First-principles data

Crystal & Symmetry & Functional & V/N [Å³ per atom] \\
\hline
ordered SrTe₀.₅S₀.₅ & P4/mmm, tetragonal & vdW-DF-C09 & 31.5 \\